We ran a collision-limit estimate on CCSD(T)//PBE0-D3(BJ) on the gas-phase reaction NiCl2 → NiCl + Cl (remark: not checked against measurements; the program warned about an electronic state; a large T1 diagnostic) and found that its log10 of an upper bound on the high-pressure rate constant in s⁻¹ at 200 °C is -24.4, its log10 of an upper bound on the high-pressure rate constant in s⁻¹ at 300 °C is -17.3 and its log10 of an upper bound on the high-pressure rate constant in s⁻¹ at 400 °C is -12.3.
We ran a collision-limit estimate on ωB97M(2)//PBE0-D3(BJ) on the gas-phase reaction V(vinyl)Cl3 → VCl3 + vinyl (remark: not checked against measurements) and found that its log10 of an upper bound on the high-pressure rate constant in s⁻¹ at 200 °C is -6.1, its log10 of an upper bound on the high-pressure rate constant in s⁻¹ at 300 °C is -1.8 and its log10 of an upper bound on the high-pressure rate constant in s⁻¹ at 400 °C is 1.2.
When the gas-phase reaction BH2(vinyl) → BH2 + vinyl is calculated with a collision-limit estimate on ωB97M(2)//PBE0-D3(BJ) (remark: not checked against measurements), the log10 of an upper bound on the high-pressure rate constant in s⁻¹ at 200 °C is -36.1, the log10 of an upper bound on the high-pressure rate constant in s⁻¹ at 300 °C is -26.6 and the log10 of an upper bound on the high-pressure rate constant in s⁻¹ at 400 °C is -19.8.
We ran a collision-limit estimate on r2SCAN-D4//PBE0-D3(BJ) on the gas-phase reaction BEtCl2 → BCl2 + Et (remark: not checked against measurements) and found that its log10 of an upper bound on the high-pressure rate constant in s⁻¹ at 200 °C is -23.6, its log10 of an upper bound on the high-pressure rate constant in s⁻¹ at 300 °C is -16.0 and its log10 of an upper bound on the high-pressure rate constant in s⁻¹ at 400 °C is -10.7.
We ran a collision-limit estimate on ωB97M(2)//PBE0-D3(BJ) on the gas-phase reaction [Hf(SMe)4]2 → 2 Hf(SMe)4 (remark: not checked against measurements) and found that its log10 of an upper bound on the high-pressure rate constant in s⁻¹ at 200 °C is 0.1, its log10 of an upper bound on the high-pressure rate constant in s⁻¹ at 300 °C is 3.6 and its log10 of an upper bound on the high-pressure rate constant in s⁻¹ at 400 °C is 6.0.
We ran a collision-limit estimate on r2SCAN-D4//PBE0-D3(BJ) on the gas-phase reaction InMe2(CH2SiMe3) → InMe2 + CH2SiMe3 (remark: not checked against measurements) and found that its log10 of an upper bound on the high-pressure rate constant in s⁻¹ at 200 °C is -7.3, its log10 of an upper bound on the high-pressure rate constant in s⁻¹ at 300 °C is -2.5 and its log10 of an upper bound on the high-pressure rate constant in s⁻¹ at 400 °C is 0.8.
We ran a collision-limit estimate on r2SCAN-D4//PBE0-D3(BJ) on the gas-phase reaction [Zr(nPr)4]2 → 2 Zr(nPr)4 (remark: not checked against measurements; at the collision or kT/h limit) and found that its log10 of an upper bound on the high-pressure rate constant in s⁻¹ at 200 °C is 13.0.
We ran a collision-limit estimate on PBE0-D3(BJ) on the gas-phase reaction CdI2 → CdI + I (remark: not checked against measurements) and found that its log10 of an upper bound on the high-pressure rate constant in s⁻¹ at 200 °C is -13.4, its log10 of an upper bound on the high-pressure rate constant in s⁻¹ at 300 °C is -8.1 and its log10 of an upper bound on the high-pressure rate constant in s⁻¹ at 400 °C is -4.4.
When the gas-phase reaction Nb(NtBu)(NMe2)3 → Nb(NtBu)(NMe2)2 + NMe2 is calculated with a collision-limit estimate on r2SCAN-D4//PBE0-D3(BJ) (remark: not checked against measurements), the log10 of an upper bound on the high-pressure rate constant in s⁻¹ at 200 °C is -15.3, the log10 of an upper bound on the high-pressure rate constant in s⁻¹ at 300 °C is -9.0 and the log10 of an upper bound on the high-pressure rate constant in s⁻¹ at 400 °C is -4.6.
We ran a collision-limit estimate on ωB97M(2)//PBE0-D3(BJ) on the gas-phase reaction In(dmap)3 → In(dmap)2 + dmap (dmap: 1-dimethylamino-2-propoxo) (remark: not checked against measurements) and found that its log10 of an upper bound on the high-pressure rate constant in s⁻¹ at 200 °C is -17.7, its log10 of an upper bound on the high-pressure rate constant in s⁻¹ at 300 °C is -10.8 and its log10 of an upper bound on the high-pressure rate constant in s⁻¹ at 400 °C is -5.9.
We ran a collision-limit estimate on ωB97M(2)//PBE0-D3(BJ) on the gas-phase reaction W(OMe)5 → W(OMe)4 + OMe (remark: not checked against measurements) and found that its log10 of an upper bound on the high-pressure rate constant in s⁻¹ at 200 °C is -15.9, its log10 of an upper bound on the high-pressure rate constant in s⁻¹ at 300 °C is -9.9 and its log10 of an upper bound on the high-pressure rate constant in s⁻¹ at 400 °C is -5.7.
We ran a collision-limit estimate on r2SCAN-D4//PBE0-D3(BJ) on the gas-phase reaction HfMe4 → HfMe3 + Me (remark: not checked against measurements) and found that its log10 of an upper bound on the high-pressure rate constant in s⁻¹ at 200 °C is -16.8, its log10 of an upper bound on the high-pressure rate constant in s⁻¹ at 300 °C is -10.7 and its log10 of an upper bound on the high-pressure rate constant in s⁻¹ at 400 °C is -6.3.
We ran a collision-limit estimate on ωB97M(2)//PBE0-D3(BJ) on the gas-phase reaction ZnHF → ZnF + H (remark: not checked against measurements) and found that its log10 of an upper bound on the high-pressure rate constant in s⁻¹ at 200 °C is -21.0, its log10 of an upper bound on the high-pressure rate constant in s⁻¹ at 300 °C is -14.5 and its log10 of an upper bound on the high-pressure rate constant in s⁻¹ at 400 °C is -9.8.
We ran a collision-limit estimate on CCSD(T)//PBE0-D3(BJ) on the gas-phase reaction Ge(NH2)2 → Ge(NH2) + NH2 (remark: not checked against measurements) and found that its log10 of an upper bound on the high-pressure rate constant in s⁻¹ at 200 °C is -20.7, its log10 of an upper bound on the high-pressure rate constant in s⁻¹ at 300 °C is -14.0 and its log10 of an upper bound on the high-pressure rate constant in s⁻¹ at 400 °C is -9.4.
We ran a collision-limit estimate on ωB97M-V//PBE0-D3(BJ) on the gas-phase reaction SiCl3(OPh) → SiCl3 + OPh (remark: not checked against measurements) and found that its log10 of an upper bound on the high-pressure rate constant in s⁻¹ at 200 °C is -26.0, its log10 of an upper bound on the high-pressure rate constant in s⁻¹ at 300 °C is -18.0 and its log10 of an upper bound on the high-pressure rate constant in s⁻¹ at 400 °C is -12.3.
When the gas-phase reaction SnH2Me2 → SnH2Me + Me is calculated with a collision-limit estimate on CCSD(T)//PBE0-D3(BJ) (remark: not checked against measurements), the log10 of an upper bound on the high-pressure rate constant in s⁻¹ at 200 °C is -13.6, the log10 of an upper bound on the high-pressure rate constant in s⁻¹ at 300 °C is -8.0 and the log10 of an upper bound on the high-pressure rate constant in s⁻¹ at 400 °C is -4.1.
When the gas-phase reaction V(NEtMe)4 → V(NEtMe)3 + NEtMe is calculated with a collision-limit estimate on PBE0-D3(BJ) (remark: not checked against measurements), the log10 of an upper bound on the high-pressure rate constant in s⁻¹ at 200 °C is -9.2, the log10 of an upper bound on the high-pressure rate constant in s⁻¹ at 300 °C is -4.0 and the log10 of an upper bound on the high-pressure rate constant in s⁻¹ at 400 °C is -0.4.
We ran a collision-limit estimate on r2SCAN-D4//PBE0-D3(BJ) on the gas-phase reaction Cd(OMe)2 → Cd(OMe) + OMe (remark: not checked against measurements) and found that its log10 of an upper bound on the high-pressure rate constant in s⁻¹ at 200 °C is -8.7, its log10 of an upper bound on the high-pressure rate constant in s⁻¹ at 300 °C is -3.9 and its log10 of an upper bound on the high-pressure rate constant in s⁻¹ at 400 °C is -0.6.
We ran a collision-limit estimate on ωB97M-V//PBE0-D3(BJ) on the gas-phase reaction Cr(CO)6 → Cr(CO)5 + CO (remark: not checked against measurements) and found that its log10 of an upper bound on the high-pressure rate constant in s⁻¹ at 200 °C is 1.1, its log10 of an upper bound on the high-pressure rate constant in s⁻¹ at 300 °C is 4.2 and its log10 of an upper bound on the high-pressure rate constant in s⁻¹ at 400 °C is 6.4.
We ran a collision-limit estimate on CCSD(T)//PBE0-D3(BJ) on the gas-phase reaction SnH3(NMe2) → SnH3 + NMe2 (remark: not checked against measurements) and found that its log10 of an upper bound on the high-pressure rate constant in s⁻¹ at 200 °C is -9.7, its log10 of an upper bound on the high-pressure rate constant in s⁻¹ at 300 °C is -4.8 and its log10 of an upper bound on the high-pressure rate constant in s⁻¹ at 400 °C is -1.4.
We ran a collision-limit estimate on CCSD(T)//PBE0-D3(BJ) on the gas-phase reaction InHI2 → InHI + I (remark: not checked against measurements) and found that its log10 of an upper bound on the high-pressure rate constant in s⁻¹ at 200 °C is -13.4, its log10 of an upper bound on the high-pressure rate constant in s⁻¹ at 300 °C is -8.2 and its log10 of an upper bound on the high-pressure rate constant in s⁻¹ at 400 °C is -4.5.
We ran a collision-limit estimate on PBE0-D3(BJ) on the gas-phase reaction [Ca(NMe2)2]2 → 2 Ca(NMe2)2 (remark: not checked against measurements) and found that its log10 of an upper bound on the high-pressure rate constant in s⁻¹ at 200 °C is -10.0, its log10 of an upper bound on the high-pressure rate constant in s⁻¹ at 300 °C is -5.0 and its log10 of an upper bound on the high-pressure rate constant in s⁻¹ at 400 °C is -1.4.
We ran a collision-limit estimate on ωB97M(2)//PBE0-D3(BJ) on the gas-phase reaction [TaI5]2 → 2 TaI5 (remark: not checked against measurements) and found that its log10 of an upper bound on the high-pressure rate constant in s⁻¹ at 200 °C is 10.7 and its log10 of an upper bound on the high-pressure rate constant in s⁻¹ at 300 °C is 12.4.
When the gas-phase reaction RhCp(CO)(PH3) → RhCp(PH3) + CO is calculated with a collision-limit estimate on ωB97M-V//PBE0-D3(BJ) (remark: not checked against measurements; unsure, as CCSD(T) disagrees; a species has a lower, rearranged form), the log10 of an upper bound on the high-pressure rate constant in s⁻¹ at 200 °C is -5.3, the log10 of an upper bound on the high-pressure rate constant in s⁻¹ at 300 °C is -1.1 and the log10 of an upper bound on the high-pressure rate constant in s⁻¹ at 400 °C is 1.8.